Computed values

When an O atom (bonded to 2 Ga and 1 Zn at 1.87 to 2.03 Å) in InGaZnO4 in a low-density amorphous state at 4.75 g/cm³ (non-defective cell, melt-quench realization 5) is calculated with r2SCAN with semicore states (remark: such values missed their lab check; a learned potential made the glass; the sign means little, as η is near 1), the oxygen-17 quadrupolar coupling C_Q is 5.13 MHz.
When an O atom (bonded to 1 In and 2 Ga at 1.86 to 2.10 Å) in amorphous InGaZnO_x (In/Ga/Zn molar ratio 1/1/2) (non-defective cell, melt-quench realization 6) is calculated with LAK on r2SCAN geometries (remark: such values missed their lab check; a learned potential made the glass), the oxygen-17 quadrupolar coupling C_Q is 5.58 MHz.
We ran LAK on r2SCAN geometries on an O atom (bonded to 2 In and 2 Zn; 3.68 Å from the defect) at an O vacancy holding one H (charge -1; as H on metal; the missing O was bonded to 2 In and 2 Zn; nearest metals Zn at 1.9 Å, In at 2.1 Å, In at 2.1 Å, Zn at 2.5 Å and In at 3.2 Å) in amorphous InGaZnO_x (In/Ga/Zn molar ratio 5/1/6) (remark: such values missed their lab check; a learned potential made the glass; it may ionize in a larger cell; metals trap two of the electrons, and in HSE06 such forms are almost never as stable as charge +1) and found that its oxygen-17 quadrupolar coupling C_Q is 2.40 MHz.
We ran r2SCAN on an O atom (bonded to 4 In; 2.72 Å from the defect) at an O vacancy holding two H (charge +2; as one H on metal and a hydroxyl; the missing O was bonded to 4 In; nearest metals In at 2.1 Å, In at 2.2 Å, In at 2.3 Å, In at 2.6 Å and In at 3.6 Å) in amorphous In-Ga oxide (In:Ga = 2:1) (remark: such values missed their lab check; a learned potential made the glass) and found that its oxygen-17 quadrupolar coupling C_Q is -3.15 MHz and its asymmetry parameter η of the electric field gradient tensor is 0.75.
We ran LAK on r2SCAN geometries on an O atom (bonded to 3 In and 1 Zn at 2.03 to 2.38 Å) in amorphous InGaZnO_x (In/Ga/Zn molar ratio 2/1/1) (non-defective cell, melt-quench realization 2) (remark: such values missed their lab check; a learned potential made the glass) and found that its oxygen-17 quadrupolar coupling C_Q is 1.92 MHz.
We ran r2SCAN on an O atom (bonded to 1 In and 3 Zn; 2.70 Å from the defect) at interstitial H (charge -1; as H on metal; nearest metals Zn at 1.6 Å, Zn at 1.9 Å, In at 2.7 Å, Zn at 2.9 Å and Zn at 2.9 Å) in amorphous In-Zn mixed oxide with a molar In-to-Zn ratio of 1:3 (remark: such values missed their lab check; a learned potential made the glass; usually not the lowest form at this charge; includes a lasting rearrangement of the glass; the sign means little, as η is near 1) and found that its oxygen-17 quadrupolar coupling C_Q is 2.37 MHz and its asymmetry parameter η of the electric field gradient tensor is 0.94.
We ran LAK on r2SCAN geometries on an O atom (bonded to 2 In and 2 Ga; 2.78 Å from the defect) at an O vacancy (charge +2; the missing O was bonded to 2 In and 2 Ga; nearest metals In at 2.1 Å, Ga at 2.4 Å, Ga at 2.5 Å, In at 2.5 Å and Ga at 3.6 Å) in amorphous In-Ga oxide (In:Ga = 1:2) (remark: such values missed their lab check; a learned potential made the glass) and found that its oxygen-17 quadrupolar coupling C_Q is 3.72 MHz.
We ran r2SCAN on an O atom (bonded to 4 In; to 3 In without the defect; 2.84 Å from the defect) at interstitial H (charge -1; as H on metal; nearest metals In at 1.8 Å, In at 2.0 Å, Ga at 2.4 Å, In at 2.9 Å and In at 3.5 Å) in amorphous In-Ga oxide (In:Ga = 3:1) (remark: such values missed their lab check; a learned potential made the glass; usually not the lowest form at this charge; includes a lasting rearrangement of the glass; the sign means little, as η is near 1) and found that its oxygen-17 quadrupolar coupling C_Q is -1.45 MHz and its asymmetry parameter η of the electric field gradient tensor is 0.92.
We ran LAK on r2SCAN geometries on an O atom (bonded to 3 In and 2 Zn; 3.05 Å from the defect) at an O vacancy (charge 0; the missing O was bonded to 3 In; nearest metals In at 1.6 Å, In at 2.0 Å, In at 2.3 Å, In at 3.6 Å and In at 3.6 Å) in amorphous In-Zn oxide (In:Zn = 2:1) (remark: such values missed their lab check; a learned potential made the glass; it may ionize in a larger cell) and found that its oxygen-17 quadrupolar coupling C_Q is -2.96 MHz.
We ran LAK on r2SCAN geometries on an O atom (bonded to 4 In at 2.05 to 2.42 Å) in amorphous In2O3 (defect-free, quenched sample 1) (remark: such values missed their lab check; a learned potential made the glass) and found that its oxygen-17 quadrupolar coupling C_Q is 1.43 MHz.
When an O atom (bonded to 1 In and 2 Ga; 3.32 Å from the defect) at interstitial H (charge -1; as a hydroxyl; nearest metals Ga at 2.5 Å, In at 2.6 Å, Ga at 2.7 Å, Ga at 3.0 Å and Ga at 3.1 Å) in amorphous In-Ga mixed oxide with a molar In-to-Ga ratio of 1:5 is calculated with LAK on r2SCAN geometries (remark: such values missed their lab check; a learned potential made the glass; metals trap two of the electrons, and in HSE06 such forms are almost never as stable as charge +1), the oxygen-17 quadrupolar coupling C_Q is 4.15 MHz.
We ran HSE06 on r2SCAN geometries on an O atom (bonded to 1 In, 1 Ga and 2 Zn; 3.48 Å from the defect) at interstitial H (charge -1; as a hydroxyl; nearest metals Zn at 2.5 Å, Zn at 2.5 Å, Zn at 2.5 Å, Zn at 2.6 Å and Zn at 3.1 Å) in amorphous InGaZnO_x (In/Ga/Zn molar ratio 1/1/4) (remark: such values missed their lab check; a learned potential made the glass; metals trap two of the electrons, and in HSE06 such forms are almost never as stable as charge +1) and found that its oxygen-17 quadrupolar coupling C_Q is 2.09 MHz.
We ran HSE06 on r2SCAN geometries on an O atom (bonded to 3 In and 1 Zn; to 2 In and 1 Zn without the defect; 3.26 Å from the defect) at an O vacancy (charge +2; the missing O was bonded to 4 In; nearest metals In at 1.8 Å, In at 2.3 Å, In at 2.7 Å, In at 2.7 Å and In at 3.4 Å) in amorphous In-Zn oxide (In:Zn = 1:1) (remark: such values missed their lab check; a learned potential made the glass; the structure isn't a minimum in HSE06; includes a lasting rearrangement of the glass) and found that its oxygen-17 quadrupolar coupling C_Q is 1.48 MHz.
We ran r2SCAN with semicore states on an O atom (bonded to 3 In and 1 Ga at 1.83 to 2.58 Å) in amorphous InGaZnO_x (In/Ga/Zn molar ratio 4/2/3) (non-defective cell, melt-quench realization 3) (remark: such values missed their lab check; a learned potential made the glass) and found that its oxygen-17 quadrupolar coupling C_Q is 3.19 MHz.
We ran LAK on r2SCAN geometries on an O atom (bonded to 1 In and 3 Zn; 3.50 Å from the defect) at an O vacancy (charge 0; the missing O was bonded to 1 In and 3 Zn; nearest metals Zn at 1.6 Å, Zn at 1.7 Å, In at 2.2 Å, Zn at 2.6 Å and Zn at 3.1 Å) in amorphous In-Zn oxide (In:Zn = 1:5) (remark: such values missed their lab check; a learned potential made the glass; the sign means little, as η is near 1) and found that its oxygen-17 quadrupolar coupling C_Q is -3.85 MHz.
We ran HSE06 on r2SCAN geometries on an O atom (bonded to 1 In and 2 Ga at 1.83 to 2.09 Å) in amorphous In-Ga mixed oxide with a molar In-to-Ga ratio of 1:1 (non-defective cell, melt-quench realization 3) (remark: such values missed their lab check; a learned potential made the glass) and found that its oxygen-17 quadrupolar coupling C_Q is 5.97 MHz.